[optB86b-vdW] La2C in R-3m: magnetic moment = 0.00 μB per atom
[DFT (r2SCAN)] NiIr8 in I4/mmm: magnetic moment = 0.00 μB per atom
[r2SCAN+rVV10] perovskite KMgF3 in Pm-3m: magnetic moment = 0.00 μB per atom
[DFT (r2SCAN)] Ag2BeSiO4 in Pca21: magnetic moment = 0.00 μB per atom